Within ωB97M-V//ωB97X-D3(BJ), the gas-phase ligand exchange MoF5 + BCl3 → MoClF4 + BCl2F is found to have a Eckart tunneling factor at the highest transition state (100 °C) of 1, a Eckart tunneling factor at the highest transition state (200 °C) of 1, a Eckart tunneling factor at the highest transition state (300 °C) of 1 and a Eckart tunneling factor at the highest transition state (400 °C) of 1.
Within ωB97M-V//ωB97X-D3(BJ), the gas-phase conversion of MoF5 to Mo(HCOO)F4 via protonolysis by HCOOH with release of HF is found to have a Eckart tunneling factor at the highest transition state (100 °C) of 1, a Eckart tunneling factor at the highest transition state (200 °C) of 1, a Eckart tunneling factor at the highest transition state (300 °C) of 1 and a Eckart tunneling factor at the highest transition state (400 °C) of 1.
the gas-phase conversion of PtF6 to Pt(OOH)F5 via protonolysis by H2O2 with release of HF was studied in ωB97M-V//ωB97X-D3(BJ), where its Eckart tunneling factor at the highest transition state (100 °C) equals 1, its Eckart tunneling factor at the highest transition state (200 °C) equals 1, its Eckart tunneling factor at the highest transition state (300 °C) equals 1 and its Eckart tunneling factor at the highest transition state (400 °C) equals 1.
the gas-phase conversion of MoO(CH3O)3Cl to MoO(CH3O)4 via protonolysis by CH3OH with release of HCl was studied in ωB97M-V//ωB97X-D3(BJ), where its Eckart tunneling factor at the highest transition state (100 °C) equals 1, its Eckart tunneling factor at the highest transition state (200 °C) equals 1, its Eckart tunneling factor at the highest transition state (300 °C) equals 1 and its Eckart tunneling factor at the highest transition state (400 °C) equals 1.
the gas-phase conversion of Ti(OH)F3 to Ti(OH)2F2 via protonolysis by H2O with release of HF was studied in ωB97M-V//ωB97X-D3(BJ), where its Eckart tunneling factor at the highest transition state (100 °C) equals 1, its Eckart tunneling factor at the highest transition state (200 °C) equals 1, its Eckart tunneling factor at the highest transition state (300 °C) equals 1 and its Eckart tunneling factor at the highest transition state (400 °C) equals 1.
Within ωB97M-V//ωB97X-D3(BJ), the gas-phase reaction Hf(MeCp)2(CH3)2 + cyclo[NHSiH2NHSiH2] → Hf(NHSiH2NHSiH2(cyclo[C(CH3)CHCHCHCH]))(MeCp)(CH3)2 (second reactant: a molecular model of a silazane ring of two Si; surface modeled: silicon nitride) is found to have a Eckart tunneling factor at the highest transition state (100 °C) of 1, a Eckart tunneling factor at the highest transition state (200 °C) of 1, a Eckart tunneling factor at the highest transition state (300 °C) of 1 and a Eckart tunneling factor at the highest transition state (400 °C) of 1.
Within ωB97M-V//ωB97X-D3(BJ), gas-phase GeH4 activation by RhCl3 through oxidative addition to yield RhH(GeH3)Cl3 is found to have a Eckart tunneling factor at the highest transition state (100 °C) of 1, a Eckart tunneling factor at the highest transition state (200 °C) of 1, a Eckart tunneling factor at the highest transition state (300 °C) of 1 and a Eckart tunneling factor at the highest transition state (400 °C) of 1.
Within ωB97M-V//ωB97X-D3(BJ), Cu(acac)2 + O → Cu(CH3C(O)CHC(CH2)O)(acac) + OH in the gas phase (acac: acetylacetonate) is found to have a Eckart tunneling factor at the highest transition state (100 °C, quartet path) of 4.6, a Eckart tunneling factor at the highest transition state (200 °C, quartet path) of 2.6, a Eckart tunneling factor at the highest transition state (300 °C, quartet path) of 2 and a Eckart tunneling factor at the highest transition state (400 °C, quartet path) of 1.6.
Within ωB97M-V//ωB97X-D3(BJ), the gas-phase conversion of Ta(OH)Br4 to Ta(OH)2Br3 via protonolysis by H2O with release of HBr is found to have a Eckart tunneling factor at the highest transition state (100 °C) of 1.2, a Eckart tunneling factor at the highest transition state (200 °C) of 1.1, a Eckart tunneling factor at the highest transition state (300 °C) of 1.1 and a Eckart tunneling factor at the highest transition state (400 °C) of 1.1.
Within ωB97M-V//ωB97X-D3(BJ), the gas-phase oxidative addition Cu(hfac) + SiH2Cl2 → Cu(SiH2Cl)(hfac)Cl (hfac: hexafluoroacetylacetonate) is found to have a Eckart tunneling factor at the highest transition state (100 °C, triplet path) of 1, a Eckart tunneling factor at the highest transition state (200 °C, triplet path) of 1, a Eckart tunneling factor at the highest transition state (300 °C, triplet path) of 1 and a Eckart tunneling factor at the highest transition state (400 °C, triplet path) of 1.
the vapor-phase conversion of RuHF4 and SiH4 into RuH2F3 and SiH3F by exchange of ligands was studied in ωB97M-V//ωB97X-D3(BJ), where its Eckart tunneling factor at the highest transition state (100 °C, quartet path) equals 1, its Eckart tunneling factor at the highest transition state (200 °C, quartet path) equals 1, its Eckart tunneling factor at the highest transition state (300 °C, quartet path) equals 1 and its Eckart tunneling factor at the highest transition state (400 °C, quartet path) equals 1.
the vapor-phase conversion of CoCl2 and SiH2I2 into CoClI and SiH2ClI by exchange of ligands was studied in ωB97M-V//ωB97X-D3(BJ), where its Eckart tunneling factor at the highest transition state (100 °C) equals 1, its Eckart tunneling factor at the highest transition state (200 °C) equals 1, its Eckart tunneling factor at the highest transition state (300 °C) equals 1 and its Eckart tunneling factor at the highest transition state (400 °C) equals 1.